First-principles data

When PbSi₃O₈ in P3₂21, #154 is calculated with r2SCAN, the interband spacing to the next-higher band at the electron band edge is 0.55 eV, the minimum energy spacing between the highest and second-highest valence bands near the band edge is 0.01 eV, the mh* along the lightest direction is 2.62 m_e, the mh* along the heaviest direction is 34.97 m_e, the magnitude of the exchange splitting of the valence band edge is 0.00 eV and the vertical energy spacing from the valence band edge to the next band below is 0.05 eV. We ran r2SCAN on Ba₈In₈O₁₉ in Cm, #8 and found that its interband spacing to the next-higher band at the electron band edge is 0.96 eV, its minimum energy spacing between the highest and second-highest valence bands near the band edge is 0.02 eV, its mh* along the lightest direction is 6.15 m_e, its mh* along the heaviest direction is 29.41 m_e, its magnitude of the exchange splitting of the valence band edge is 0.00 eV and its vertical energy spacing from the valence band edge to the next band below is 0.11 eV. We ran r2SCAN+rVV10 on CsTlSiSe₃ in C2/m, #12 and found that its interband spacing to the next-higher band at the electron band edge is 1.23 eV, its minimum energy spacing between the highest and second-highest valence bands near the band edge is 0.11 eV, its mh* along the lightest direction is 0.89 m_e, its mh* along the heaviest direction is 3.81 m_e, its magnitude of the exchange splitting of the valence band edge is 0.00 eV and its vertical energy spacing from the valence band edge to the next band below is 0.26 eV. We ran r2SCAN+rVV10 on double perovskite Cs2AgAsCl6 in Fm-3m and found that its interband spacing to the next-higher band at the electron band edge is 2.28 eV, its minimum energy spacing between the highest and second-highest valence bands near the band edge is 0.94 eV, its mh* along the lightest direction is 0.42 m_e, its mh* along the heaviest direction is 0.42 m_e, its magnitude of the exchange splitting of the valence band edge is 0.00 eV and its vertical energy spacing from the valence band edge to the next band below is 1.04 eV. We ran r2SCAN on pyrochlore Ho₂Sn₂O₇ and found that its interband spacing to the next-higher band at the electron band edge is 1.85 eV, its minimum energy spacing between the highest and second-highest valence bands near the band edge is 0.00 eV, its mh* along the lightest direction is 1.83 m_e, its mh* along the heaviest direction is 1.83 m_e, its magnitude of the exchange splitting of the valence band edge is 0.00 eV and its vertical energy spacing from the valence band edge to the next band below is 0.00 eV. We ran r2SCAN+rVV10 on Ag₂SnTe₂Se in Cmc2₁, #36 and found that its interband spacing to the next-higher band at the electron band edge is 0.81 eV, its minimum energy spacing between the highest and second-highest valence bands near the band edge is 0.05 eV, its mh* along the lightest direction is 0.94 m_e, its mh* along the heaviest direction is 1.72 m_e, its magnitude of the exchange splitting of the valence band edge is 0.00 eV and its vertical energy spacing from the valence band edge to the next band below is 0.30 eV. We ran r2SCAN on Lu2O2Se in P-3m1 and found that its interband spacing to the next-higher band at the electron band edge is 1.91 eV, its minimum energy spacing between the highest and second-highest valence bands near the band edge is 0.00 eV, its mh* along the lightest direction is 0.50 m_e, its mh* along the heaviest direction is 5.55 m_e, its magnitude of the exchange splitting of the valence band edge is 0.00 eV and its vertical energy spacing from the valence band edge to the next band below is 0.00 eV. When cubic perovskite BaSiO₃ in Pm3̄m, #221 is calculated with r2SCAN, the interband spacing to the next-higher band at the electron band edge is 3.97 eV, the minimum energy spacing between the highest and second-highest valence bands near the band edge is 0.00 eV, the mh* along the lightest direction is 1.67 m_e, the mh* along the heaviest direction is 1.67 m_e, the magnitude of the exchange splitting of the valence band edge is 0.00 eV and the vertical energy spacing from the valence band edge to the next band below is 0.00 eV. We ran r2SCAN on Ga₄GeSb₂Se in I4̄, #82 and found that its interband spacing to the next-higher band at the electron band edge is 1.15 eV, its minimum energy spacing between the highest and second-highest valence bands near the band edge is 0.00 eV, its mh* along the lightest direction is 0.33 m_e, its mh* along the heaviest direction is 0.43 m_e, its magnitude of the exchange splitting of the valence band edge is 0.00 eV and its vertical energy spacing from the valence band edge to the next band below is 0.00 eV. We ran r2SCAN on CaSnO3 in Pnma and found that its interband spacing to the next-higher band at the electron band edge is 2.65 eV, its minimum energy spacing between the highest and second-highest valence bands near the band edge is 0.00 eV, its mh* along the lightest direction is 2.99 m_e, its mh* along the heaviest direction is 5.17 m_e, its magnitude of the exchange splitting of the valence band edge is 0.00 eV and its vertical energy spacing from the valence band edge to the next band below is 0.00 eV. We ran r2SCAN+rVV10 on scheelite-type SrMoO₄ in I4₁/a, #88 and found that its interband spacing to the next-higher band at the electron band edge is 0.30 eV, its minimum energy spacing between the highest and second-highest valence bands near the band edge is 0.00 eV, its mh* along the lightest direction is 2.50 m_e, its mh* along the heaviest direction is 13.29 m_e, its magnitude of the exchange splitting of the valence band edge is 0.00 eV and its vertical energy spacing from the valence band edge to the next band below is 0.00 eV. We ran r2SCAN on CaAs2O6 in P-31m and found that its interband spacing to the next-higher band at the electron band edge is 1.74 eV, its minimum energy spacing between the highest and second-highest valence bands near the band edge is 0.01 eV, its mh* along the lightest direction is 3.76 m_e, its mh* along the heaviest direction is 8.31 m_e, its magnitude of the exchange splitting of the valence band edge is 0.00 eV and its vertical energy spacing from the valence band edge to the next band below is 0.21 eV.